Q: What does r2SCAN give for orthorhombic SrCa2WN4 (strontium calcium tungsten nitride) [No. 61] (T/K = 600)?
A: The lattice thermal conductivity along the a axis is 1.4 W/m·K, the b-direction phonon thermal conductivity kph is 1.1 W/m·K and the lattice thermal conductivity κl in the c direction is 1.4 W/m·K.

Q: What does r²SCAN+U give for tetragonal FeTiSbO6 [No. 102] (T/K = 600)?
A: The lattice thermal conductivity along the a axis is 6.5 W/m·K, the b-direction phonon thermal conductivity kph is 6.5 W/m·K and the lattice thermal conductivity κl in the c direction is 7.2 W/m·K.

Task: estimate the r2SCAN result for tetragonal ZnBeS2 (zinc beryllium sulfide) [No. 122] (T/K = 300).
Answer: lattice heat conductivity 21 W/m·K, monoisotopic lattice thermal conductivity 22 W/m·K, lattice thermal conductivity at a crystallite size of 100 nm 6.8 W/m·K, thermal diffusivity due to phonons 11 mm²/s, volumetric specific heat at constant volume 2.02 MJ/(m³ K) and heat-capacity-weighted anharmonic phonon linewidth as a percentage of frequency 0.62

Q: What does r2SCAN give for alpha-lithium orthoborate (T/K = 600)?
A: The lattice thermal conductivity along the a axis is 3.9 W/m·K, the b-direction phonon thermal conductivity kph is 3.2 W/m·K and the lattice thermal conductivity κl in the c direction is 4.2 W/m·K.